* Mg8Ga2Al (Immm): r2SCAN meta-GGA shear modulus 17.4 GPa, elastic modulus 46.6 GPa, Poisson's ratio (μ) 0.34, mass density 2.65 g/cc, incompressibility K 47.1 GPa, universal elastic anisotropy index 3.8
* Hf3TiRh2 (P4mm): r2SCAN meta-GGA shear modulus 65.2 GPa, elastic modulus 172 GPa, Poisson's ratio (μ) 0.32, mass density 12.3 g/cc, incompressibility K 159 GPa, universal elastic anisotropy index 0.25
* Sc3Zn2Ga (P-3m1): r2SCAN meta-GGA shear modulus 50.2 GPa, elastic modulus 125 GPa, Poisson's ratio (μ) 0.25, mass density 5.01 g/cc, incompressibility K 83.7 GPa, universal elastic anisotropy index 1.7
* Ca3MgNi8 (R3m): r2SCAN meta-GGA shear modulus 50.2 GPa, elastic modulus 130 GPa, Poisson's ratio (μ) 0.30, mass density 5.87 g/cc, incompressibility K 108 GPa, universal elastic anisotropy index 0.16
* V5RhSi2 (P-4m2): r2SCAN meta-GGA shear modulus 130 GPa, elastic modulus 326 GPa, Poisson's ratio (μ) 0.26, mass density 6.74 g/cc, incompressibility K 222 GPa, universal elastic anisotropy index 0.08
* CuMnVO4 (Cmcm): r2SCAN+U shear modulus 42.4 GPa, elastic modulus 114 GPa, Poisson's ratio (μ) 0.34, mass density 4.79 g/cc, incompressibility K 120 GPa, universal elastic anisotropy index 0.35
* KCdIrCl6 (P312): r2SCAN+rVV10 shear modulus 9.2 GPa, elastic modulus 24.2 GPa, Poisson's ratio (μ) 0.32, mass density 3.80 g/cc, incompressibility K 19.2 GPa, universal elastic anisotropy index 1.8
* Y2ZnGa2 (C2/m): r2SCAN meta-GGA shear modulus 56.0 GPa, elastic modulus 135 GPa, Poisson's ratio (μ) 0.21, mass density 5.95 g/cc, incompressibility K 77.2 GPa, universal elastic anisotropy index 0.13
* Hf7As4 (C2/m): r2SCAN meta-GGA shear modulus 75.8 GPa, elastic modulus 194 GPa, Poisson's ratio (μ) 0.28, mass density 12.2 g/cc, incompressibility K 145 GPa, universal elastic anisotropy index 0.62
* NiAu2InO6 (C2/c): r2SCAN+U shear modulus 60.2 GPa, elastic modulus 158 GPa, Poisson's ratio (μ) 0.32, mass density 9.29 g/cc, incompressibility K 124 GPa, universal elastic anisotropy index 3.2
* C14H20Cl4N2O4U (P-1): r2SCAN+rVV10 shear modulus 6.2 GPa, elastic modulus 16.3 GPa, Poisson's ratio (μ) 0.32, mass density 2.24 g/cc, incompressibility K 14.4 GPa, universal elastic anisotropy index 2.9
* C6H6Cl2FeN2S2 (C2/c): r2SCAN+rVV10 shear modulus 6.9 GPa, elastic modulus 18.6 GPa, Poisson's ratio (μ) 0.34, mass density 2.11 g/cc, incompressibility K 18.7 GPa, universal elastic anisotropy index 5.0
* VPd6Ga (P4/mmm): r2SCAN meta-GGA shear modulus 63.1 GPa, elastic modulus 169 GPa, Poisson's ratio (μ) 0.34, mass density 10.8 g/cc, incompressibility K 180 GPa, universal elastic anisotropy index 1.3
* CsCuZrSe3 (Cmcm): r2SCAN+rVV10 shear modulus 26.3 GPa, elastic modulus 64.6 GPa, Poisson's ratio (μ) 0.23, mass density 5.51 g/cc, incompressibility K 37.5 GPa, universal elastic anisotropy index 0.79
* Ag2MgTiSe4 (I-4): r2SCAN+rVV10 shear modulus 9.5 GPa, elastic modulus 27.0 GPa, Poisson's ratio (μ) 0.42, mass density 4.89 g/cc, incompressibility K 54.4 GPa, universal elastic anisotropy index 0.29
* MnPt5 (P4/mmm): r2SCAN meta-GGA shear modulus 70.9 GPa, elastic modulus 193 GPa, Poisson's ratio (μ) 0.36, mass density 18.9 g/cc, incompressibility K 236 GPa, universal elastic anisotropy index 0.52
* BaSF (C2/m): r2SCAN meta-GGA shear modulus 23.2 GPa, elastic modulus 59.9 GPa, Poisson's ratio (μ) 0.29, mass density 4.57 g/cc, incompressibility K 47.1 GPa, universal elastic anisotropy index 0.46
* Sr6PdZn5 (Cmmm): r2SCAN meta-GGA shear modulus 16.8 GPa, elastic modulus 42.6 GPa, Poisson's ratio (μ) 0.27, mass density 4.65 g/cc, incompressibility K 30.7 GPa, universal elastic anisotropy index 0.14
* W8Mn (I4/mmm): r2SCAN meta-GGA shear modulus 132 GPa, elastic modulus 342 GPa, Poisson's ratio (μ) 0.30, mass density 18 g/cc, incompressibility K 282 GPa, universal elastic anisotropy index 0.00
* Ca3Y5Se8 (R-3m): r2SCAN meta-GGA shear modulus 43.5 GPa, elastic modulus 108 GPa, Poisson's ratio (μ) 0.25, mass density 5.07 g/cc, incompressibility K 70.9 GPa, universal elastic anisotropy index 1.2
* BaCuRuO5 (P-1): r2SCAN meta-GGA shear modulus 39.9 GPa, elastic modulus 102 GPa, Poisson's ratio (μ) 0.28, mass density 6.12 g/cc, incompressibility K 64.9 GPa, universal elastic anisotropy index 4.7
* B2 MgTl: r2SCAN meta-GGA shear modulus 5.0 GPa, elastic modulus 14.5 GPa, Poisson's ratio (μ) 0.44, mass density 7.93 g/cc, incompressibility K 40.7 GPa, universal elastic anisotropy index 0.52
* Ba10Bi3Sb3 (P-62m): r2SCAN+rVV10 shear modulus 15.1 GPa, elastic modulus 38.4 GPa, Poisson's ratio (μ) 0.27, mass density 5.68 g/cc, incompressibility K 26.1 GPa, universal elastic anisotropy index 1.0
* Li2Sm2Ge3 (Cmcm): r2SCAN meta-GGA shear modulus 52.9 GPa, elastic modulus 126 GPa, Poisson's ratio (μ) 0.19, mass density 6.35 g/cc, incompressibility K 68.4 GPa, universal elastic anisotropy index 0.28
* AgAu6In (Amm2): r2SCAN meta-GGA shear modulus 17.7 GPa, elastic modulus 50.8 GPa, Poisson's ratio (μ) 0.44, mass density 16.3 g/cc, incompressibility K 134 GPa, universal elastic anisotropy index 1.0
* Ba6O5F (C2/m): r2SCAN meta-GGA shear modulus 34.5 GPa, elastic modulus 89.0 GPa, Poisson's ratio (μ) 0.29, mass density 6.02 g/cc, incompressibility K 70.9 GPa, universal elastic anisotropy index 0.16
* C13H14MnNO3 (C2): r2SCAN+rVV10 shear modulus 6.0 GPa, elastic modulus 15.7 GPa, Poisson's ratio (μ) 0.30, mass density 1.65 g/cc, incompressibility K 13.1 GPa, universal elastic anisotropy index 0.28
* Ca2RhAl3 (P63/mmc): r2SCAN meta-GGA shear modulus 52.0 GPa, elastic modulus 127 GPa, Poisson's ratio (μ) 0.22, mass density 3.71 g/cc, incompressibility K 75.9 GPa, universal elastic anisotropy index 0.09
* RuRhPt6 (C2/m): r2SCAN meta-GGA shear modulus 94.5 GPa, elastic modulus 253 GPa, Poisson's ratio (μ) 0.34, mass density 19.1 g/cc, incompressibility K 258 GPa, universal elastic anisotropy index 0.31
* Zr4Ru2In5 (P2/m): r2SCAN meta-GGA shear modulus 51.3 GPa, elastic modulus 131 GPa, Poisson's ratio (μ) 0.28, mass density 8.12 g/cc, incompressibility K 99.6 GPa, universal elastic anisotropy index 0.42
* CuHg2InSe4 (Cm): r2SCAN+rVV10 shear modulus 16.3 GPa, elastic modulus 44.5 GPa, Poisson's ratio (μ) 0.36, mass density 7.03 g/cc, incompressibility K 53.5 GPa, universal elastic anisotropy index 0.32
* VIr3Al2 (P4/mmm): r2SCAN meta-GGA shear modulus 142 GPa, elastic modulus 359 GPa, Poisson's ratio (μ) 0.27, mass density 13.9 g/cc, incompressibility K 256 GPa, universal elastic anisotropy index 0.32